Task: estimate the rev-vdW-DF2 result for the reaction Ru(acac)3* → Ru(acac)2* + acac* on Ru(0001) precovered with 0.6 acac per nm² (1.59 nm² cell, acac: acetylacetonate) (remark: this method missed its lab check on clean surfaces' barriers; the barrier may be too high, as the path starts above the reactants' lowest state; DFT didn't follow the whole path).
Answer: activation barrier relative to the adsorbed reactant 1.13 eV

Task: estimate the r2SCAN+rVV10//rev-vdW-DF2 result for the decomposition of surface-bound Mo(CH$_2$CHCHCH$_2$) to surface-bound Mo(CH$_2$CHCHCH) and hydrogen adatom on Mo(110) (remark: the same calculation in rev-vdW-DF2 missed its lab check).
Answer: activation barrier relative to the adsorbed reactant 0.76 eV